α-quartz SiO2(0001) with 9.7 geminal silanols per nm², band of the bend of OH bonded to Si (mixed with the symmetric Si-O stretch of OH bonded to Si; the lower in wavenumber of 2 such; one mode per cell) at the reacting site after the step O-H* + HfCl4 → O-HfCl3* + HCl, 1.4 nm² cell | rev-vdW-DF2 (remark: not checked against measurements; the product may have lower forms; less sure, as it couples to atoms that were held) | infrared intensity I_⊥ (per cell, field perpendicular to the surface plane): 56 km/mol